DFT results

Tl2Pt(CN)4 [P-1] was studied in DFT-r2SCAN, where its calculated energy gap equals 2.84 eV.